First-principles data

According to PET-OMat-S (machine-learned potential), Sc₂CoIn (P4/mmm) (-0.5% (100) biaxial strain) has a wavenumber of the lowest-lying optical phonon at the Brillouin zone centre (negative if imaginary) of 106.1 1/cm.
According to DFT (r2SCAN), MgV₂O₆ (magnesium metavanadate) (Amm2) has a wavenumber of the lowest-lying optical phonon at the Brillouin zone centre (negative if imaginary) of 61.28 1/cm.
According to r²SCAN+D3(BJ), HgSbP (Cm) (+0.8% uniaxial strain parallel to [010]) has a wavenumber of the lowest-lying optical phonon at the Brillouin zone centre (negative if imaginary) of 26.29 1/cm.
At the DFT (PBEsol) level, RhAsSe (P213) shows a wavenumber of the lowest-lying optical phonon at the Brillouin zone centre (negative if imaginary) of 123.0 1/cm, an average lattice thermal conductivity at room temperature of 28.23 W/(m·K) and a mean κ_lat of the monoisotopic crystal at room temperature of 29.88 W/(m·K).
At the PET-OMat-S (machine-learned potential) level, SrMoAsO6 (P312) shows a wavenumber of the lowest-lying optical phonon at the Brillouin zone centre (negative if imaginary) of 120.4 1/cm.
At the DFT (LDA) level, Ag₃In₂Ge (P6/mmm) shows a wavenumber of the lowest-lying optical phonon at the Brillouin zone centre (negative if imaginary) of -40.77 1/cm.
According to PET-OMat-S (machine-learned potential), Ga₄N₂PAs (I4̄2m) has a wavenumber of the lowest-lying optical phonon at the Brillouin zone centre (negative if imaginary) of 115.3 1/cm.
At the PET-OMat-S+D3(BJ) (machine-learned potential) level, Cs₂Na₂HgSb₂ (R3̄m) (at the lattice parameters of Cs₂Na₂HgAs₂) shows a wavenumber of the lowest-lying optical phonon at the Brillouin zone centre (negative if imaginary) of 26.68 1/cm.